compound, case, functional, remark, result
NH2/NH-terminated β-Si3N4(0001) with 6.0 NH2 nm⁻² and 6.0 NH nm⁻², "surface N atom (bonded to Si, and to Mo of the adsorbate; accepting an H bond from N; 0.1 Å below the adsorbate-free surface's top heavy atom) beside the adsorbed product of the step N-H* + MoF6 → N-MoF5* + HF, coverage 0.67 per nm²", r²SCAN ΔSCF on r²SCAN+rVV10 geometries, "its lab check passed, but had no case like this; the product may have lower forms; less sure, as electrons probably drifted into a level that the hole pulls down", "core-level N 1s binding energy (from the vacuum level of the adsorbate-free surface, calibrated to one measured line) 400.54 eV; core-level N 1s binding-energy shift (relative to the substrate's own line) 0.12 eV; final-state (screening) part of the N 1s shift (relative to the substrate's own line) -0.34 eV"
clean NiAl(110), "N atom (bonded to 2 C and Hf; one of 2 alike) of intact adsorbed Hf(NMe2)4, coverage 1.08 per nm²", RPBE ΔSCF on r²SCAN+rVV10 geometries, "its lab check passed, but had no case like this; the hole is probably overscreened in this small cell", "core-level N 1s binding energy (from the Fermi level, calibrated to one measured line) 398.15 eV"
bare monoclinic-phase HfO2 (-111) substrate, "N atom (bonded to N) of intact adsorbed N2O, coverage 0.76 per nm²", r²SCAN ΔSCF on r²SCAN+rVV10 geometries, "its lab check passed, but had no case like this; less sure, as electrons probably drifted into a level that the hole pulls down", "core-level N 1s binding energy (from the vacuum level of the adsorbate-free surface, calibrated to one measured line) 407.43 eV"
α-cristobalite SiO2(101) with 4.9 single silanols per nm², "N atom (in a molecule with no bond to the surface; bonded to 2 C and Si; accepting an H bond from O) of intact adsorbed SiH(NMe2)3, coverage 0.61 per nm²", r²SCAN ΔSCF on r²SCAN+rVV10 geometries, "its lab check passed, but had no case like this", "core-level N 1s binding energy (from the vacuum level of the adsorbate-free surface, calibrated to one measured line) 404.11 eV"
"bare Si(100), with buckled dimers (p(2×2))", "N atom (bonded to 2 C and Si, and to Si of the surface) of intact adsorbed SiH3(NEt2), coverage 0.85 per nm²", r²SCAN ΔSCF on r²SCAN+rVV10 geometries, "its lab check passed, but had no case like this; at best metastable, as a reacted form is lower", "core-level N 1s binding energy (from the vacuum level of the adsorbate-free surface, calibrated to one measured line) 404.91 eV"
orthorhombic Hf0.5Zr0.5O2 between TiN(111) electrodes with 5.6 more O per nm², N atom (bonded to 1 Al at 2.04 Å and 5 Ti at 2.07 to 2.23 Å; bonded to the added Al; 1.0 Å into the electrode from the electrode's outer plane that the polarization points towards) at Al on Ti's site (in the electrode's outer plane that the polarization points towards) in a stack, r²SCAN ΔSCF, atoms' shifts narrowly missed their lab check; one small model of the interface; the oxide has a head-to-head domain wall, "core-level N 1s binding energy (from the Fermi level, calibrated to one measured line) 397.36 eV; core-level N 1s binding-energy shift (relative to the mean line inside the electrode without the defect) 0.38 eV"
bare (110)-oriented molybdenum surface, "N atom (bonded to 4 Mo of the surface) of reacted NF3 (split into N (on Mo) and 3 × F (on Mo)), coverage 0.89 per nm²", RPBE ΔSCF on r²SCAN+rVV10 geometries, "its lab check passed, but had no case like this; other products may be lower", "core-level N 1s binding energy (from the Fermi level, calibrated to one measured line) 396.69 eV"
"bare, unpassivated (001) surface of the C54 polymorph of TiSi2", "N atom (bonded to 2 C and Hf, and to Ti of the surface; one of 2 alike) of intact adsorbed Hf(NMe2)4, coverage 0.64 per nm²", PBEsol ΔSCF on r²SCAN+rVV10 geometries, "its lab check passed, but had no case like this; the thin slab distorts; the surface is metastable, as it has a lower form", "core-level N 1s binding energy (from the Fermi level, calibrated to one measured line) 398.47 eV"